r2SCAN predicts that the (0001) surface of L11 PdPt (R-3m) has a surface energy of 1.62 J/m2.